Computed values

Crystal & Space group & Theory & Lightness (L*) & CIELAB a* & CIELAB b* & C* \\
\hline
Pd9BiSb2 & P4/mmm & r2SCAN & 84 & 1 & 2 & 3 \\
KOs2O6 & Fd-3m, #227 & r2SCAN & 60 & 31 & 12 & 33 \\
Rh2Se3 & P-31c, #163 & r2SCAN & 74 & 0.00 & 2 & 2 \\
BaIr3Ge2 & P6/mmm, #191 & r2SCAN & 83 & -5 & 12 & 13 \\
La2RuSi3 & Fmmm, #69 & r2SCAN & 74 & -1 & 1 & 1 \\
CaScNi2Al4 & Amm2, #38 & r2SCAN & 78 & 1 & -1 & 1 \\
Ca3La3YS8 & R-3m & r2SCAN+rVV10 & 39 & 5 & -7 & 9 \\
Hf4SnC2Te & P-6m2, #187 & r2SCAN & 73 & 2 & 3 & 4 \\
HoCu4Al8 & I4/mmm, #139 & r2SCAN & 84 & 0.00 & -1 & 1 \\
Ca2Pd3Ga5 & Ibam, #72 & r2SCAN & 82 & 1 & 10 & 10 \\
LaBi3 & I4/mmm, #139 & r2SCAN+rVV10 & 82 & 3 & 2 & 4 \\
Ti2Si2AsSe & P4mm, #99 & r2SCAN & 77 & 0.00 & -1 & 1 \\
MgNiIn3 & P21/m, #11 & r2SCAN & 85 & 2 & 1 & 2 \\
Sc6SbAs2Te3 & C2/m, #12 & r2SCAN & 64 & 0.00 & -1 & 1 \\
Zr3C2Bi & P63/mmc, #194 & r2SCAN & 76 & 7 & 9 & 11 \\
Sc3ZrAl8 & R3m, #160 & r2SCAN & 83 & -2 & 6 & 6 \\